Computed values

- PbTiS2(0001) surface (space group R-3m, No. 166): the study of adsorption in HSE06 (starting from r²SCAN's structures) HSE06 adsorption energy of OH 0.33 eV, HSE06-calculated ΔE_Cl* − ΔE_OH* -1.242 eV
- Ga4GeSb2S (space group I-42m), (102) surface: r²SCAN+rVV10 ionization potential 4.99 eV
- CaBe2P2 (space group P-3m1, No. 164): hybrid DFT (HSE06) formation energy per atom -0.83 eV atom⁻¹
- iron disilicide (space group Cmce, No. 64): hybrid DFT (HSE06) calculated minimum direct band gap 1.69 eV [experiment: smallest direct gap 0.89 eV (β, 85 K, optical measurements)]
- NaZr3Te6 (space group P-3m1, No. 164): r²SCAN+rVV10 formation energy per atom -1.08 eV atom⁻¹
- GaV3O9(100) surface (space group C2/c, No. 15): r²SCAN+U (remark: with the H2O split) adsorption energy of H2O at a cation site -1.43 eV, E_ads(H2O) − E_ads(NH3) on a metal or metalloid ion 0.40 eV
- ScMnOs (space group Cmcm): DFT (r2SCAN) theoretical density 9.92 g/cc, cohesive energy 5.50 eV atom⁻¹, DOS at the Fermi level 0.70 per eV per atom
- calcium monophosphide(10-10) surface (space group P-62m, No. 189), against: water: band alignment (HSE06, as a correction to r²SCAN+rVV10) HER driving force of conduction-band electrons at pH 7 from HSE06 1.73 eV, HSE06 driving force for water oxidation at pH 7 -1.94 eV, limiting margin by which the HSE06 band edges straddle the water redox potentials at pH 7 -1.94 eV
- AgZn2InTe4 (space group I-42m, No. 121): r²SCAN+rVV10 bulk modulus B0 48 GPa
- Ca7Sn16ReO32 (space group Cm, No. 8): hybrid DFT (HSE06) calculated E_gap 1.14 eV
- IrPt2 (space group P-3m1, No. 164), neutral Pt-site vacancy (VPt): DFT (r2SCAN) change in total cell magnetization due to one vacancy 0.00 μB
- clinopyroxene magnesium metagermanate (space group C2/c, No. 15): DFT (r2SCAN) hydrogenic donor binding energy 106.0 meV, effective Bohr radius of a hydrogenic donor 8.6 Å, ε_static (point-charge screening) 8.0
- CuAlTe2 (space group I-42d): the study of doping limits (r²SCAN, against HSE06's band edges) n-type doping limit below the CBM 1.30 eV, lowest Fermi level attainable by p-type doping, referenced to the VBM -0.30 eV, lesser of the p-type doping limit above EV and the n-type doping limit below EC -0.30 eV
- tetragonal barium tungstate: r²SCAN+rVV10 total magnetic moment per atom 0.00 Bohr magnetons per atom
- SrMg4Ag2 (space group P42/mnm): DFT (r2SCAN) average volume per atom 23.7 Å³ per atom
- In2SeS2 (space group Cc, No. 9): DFT (r2SCAN) bulk modulus B0 24 GPa